First-principles data

Zn3Al (P-1); WC; DOS near EF (about ±0.4 eV): 0.286 states/eV per atom
trigonal W3NbS2Se6 (P3m1, no. 156); rVV10; DOS near EF (about ±0.4 eV): 0.236 states/eV per atom; modulus of rigidity (Hill average): 30.93 GPa; Young's modulus (Voigt–Reuss–Hill average): 77.54 GPa; single-crystal elastic constant C11: 172.3 GPa; single-crystal elastic constant C12: 44.94 GPa; single-crystal elastic constant C13: 13.73 GPa
Sr4RuN4 (C2/c); r2SCAN+SOC; DOS near EF (about ±0.4 eV): 0.407 states/eV per atom
monoclinic NbSe2 (C2/m, no. 12); LDA; DOS near EF (about ±0.4 eV): 0.555 states/eV per atom
tetragonal PdNiRh4La2B2 (I4/mmm, no. 139); WC; DOS near EF (about ±0.4 eV): 0.242 states/eV per atom
Sc2ZrTiAu8 (I4/mmm); AM05; DOS near EF (about ±0.4 eV): 0.453 states/eV per atom; spin polarisation near the Fermi level: 10.83 %; maximum spin magnetic moment on a single atom: 0.375 μB
orthorhombic PtFrH2 (Cmcm, no. 63); r²SCAN; DOS near EF (about ±0.4 eV): 0.127 states/eV per atom; maximum phonon frequency at Γ (simulation cell): 1672 cm-1
trigonal Al2ZrSr2BaO9 (P-3m1, no. 164); MS1; DOS near EF (about ±0.4 eV): 0.598 states/eV per atom
tetragonal Al6RhNi3Nb2 (I4mm, no. 107); r²SCAN; DOS near EF (about ±0.4 eV): 0.455 states/eV per atom
orthorhombic Zr3Ge3Ta2C2 (Fmmm, no. 69); HISS; DOS near EF (about ±0.4 eV): 0.544 states/eV per atom
trigonal Mo2Ti2SSe7 (P3m1, no. 156); rMS-RPBEl; DOS near EF (about ±0.4 eV): 0.239 states/eV per atom
cubic Cu2PdY (Fm-3m, no. 225); PBEsol; DOS near EF (about ±0.4 eV): 0.534 states/eV per atom; maximum phonon frequency at Γ (simulation cell): 197.5 cm-1
tetragonal Pt10RhIr (I4/mmm, no. 139), at p = 1.5 GPa; r2SCAN+SOC; DOS near EF (about ±0.4 eV): 1.342 states/eV per atom
monoclinic Zn2Zr3HfN2 (Cm, no. 8); r2SCAN+SOC; DOS near EF (about ±0.4 eV): 0.408 states/eV per atom
orthorhombic Mn3B4 (Immm, no. 71); PBEsol; DOS near EF (about ±0.4 eV): 0.618 states/eV per atom; spin polarisation near the Fermi level: 14.43 %; maximum phonon frequency at Γ (simulation cell): 927.5 cm-1; maximum spin magnetic moment on a single atom: 1.578 μB; vs observed: ordered moment 0.44 μB (powder, for Mn, Mn at 4(g) site, neutron diffraction)
monoclinic Cu3Ir2 (C2/m, no. 12); HSE06; DOS near EF (about ±0.4 eV): 0.479 states/eV per atom; maximum phonon frequency at Γ (simulation cell): 236.9 cm-1
rhombohedral MgPd3 (R-3m, no. 166); r2SCAN+SOC; DOS near EF (about ±0.4 eV): 0.779 states/eV per atom
CaF2-type NiSi2; OFR2; DOS near EF (about ±0.4 eV): 0.274 states/eV per atom
tetragonal Al6Co4RhAg (I4/mmm, no. 139); r2SCAN+rVV10; DOS near EF (about ±0.4 eV): 0.380 states/eV per atom
ZrNiGe (Pnma), on the lattice of TiNiGe; r²SCAN; DOS near EF (about ±0.4 eV): 0.380 states/eV per atom
tetragonal InZrSc2 (P4/mmm, no. 123); r²SCAN; DOS near EF (about ±0.4 eV): 0.885 states/eV per atom
cubic GaSb (Pa-3, no. 205); HSE06; DOS near EF (about ±0.4 eV): 0.066 states/eV per atom
orthorhombic Co5V (Cmmm, no. 65); r²SCAN (remark: doubtful); DOS near EF (about ±0.4 eV): 0.861 states/eV per atom; spin polarisation near the Fermi level: -57.48 %; maximum spin magnetic moment on a single atom: 1.795 μB
monoclinic CoV (P2/m, no. 10); vdW-DF3-opt1; DOS near EF (about ±0.4 eV): 0.966 states/eV per atom